| compound | system | theory | remark | result |
|---|---|---|---|---|
| (0001)-oriented beta-Si3N4 with surface concentrations of 6.0 NH2/nm2 and 6.0 NH/nm2 | reaction N-H* + TiCp(NMe2)3 → N-Ti(C5H5)(NMe2)2* + HNMe2 (first ligand exchange), simulation box cross-sectional area: 1.50 nm2 | r2SCAN+rVV10 | not checked against measurements | adsorption energy E_ads of the reactant (negative = exothermic) -0.83 eV; ΔE from infinitely separated reactants to infinitely separated products 0.04 eV; reaction energy ΔE at the best site sampled, with reactants and products at infinite separation -0.34 eV; pre-desorption reaction energy E_rxn (vs. separated reactants) 0.63 eV |
| clean GaAs(110) | reaction NH3(g) → NH2* + H* (dissociative adsorption; NH2 goes to the Ga atom and H to the As atom) at two bonded surface atoms (bare Ga and bare As), 1.35 nm² cell | ωB97M-V//r2SCAN+rVV10 | not checked against measurements | E_ads before reaction (negative = bound) -1.33 eV; reaction energy relative to the separated reactants -0.21 eV |